First-principles data

Crystal  System  Functional  Remark  Result
bare NiSi(010), in the setting Pnma, whose b is the shortest axis  C atom (bonded to 3 H and C; 3.8 Å above the adsorbate-free surface's top heavy atom; one of 2 alike) of intact adsorbed SiH2(NEt2)2, coverage 0.44 per nm²  r2SCAN ΔSCF on r2SCAN+rVV10 geometries  its lab check passed, but had no case like this; the thin slab distorts; the surface is metastable, as it has a lower form  C 1s binding energy (referenced to the Fermi level, calibrated to one measured line) 284.82 eV
Hf at the coincidence interface between Ru(0001) and β-Si3N4(0001)  substituting for Ru 0.9 Å from the interface plane, one solute atom per 1.58 nm², matched at 25:3 surface cells, rotated by 30°, Si3N4 strained by 2.6% and 2.6%  DFT (r2SCAN)  not checked against measurements; an idealized interface, with no sites tried inside the Si3N4  energy of the segregated solute minus that of the solute on a substitutional site in bulk Ru -1.57 eV